Within WC, Pb2HfTiO6 (lead hafnium titanium oxide) [P4mm, No. 99] (remark: doubtful: it includes the strain energy of another functional's geometry) is found to have a structural energy difference relative to the Imm2 form of -7.25 meV/atom.

4H-SiC (starting from P63mc structure 2) was studied in DFT-PBE (remark: doubtful: it includes the strain energy of another functional's geometry), where its structural energy difference relative to the Imm2 form equals -677.3 meV/atom.

Within DFT (r2SCAN), ilmenite-type ZnSiO3 is found to have a structural energy difference relative to the Imm2 form of -85.49 meV/atom.

Within DFT (r2SCAN), zinc-blende SnC [F-43m, No. 216] (remark: doubtful: it includes the strain energy of another functional's geometry) is found to have a structural energy difference relative to the Imm2 form of -347.9 meV/atom.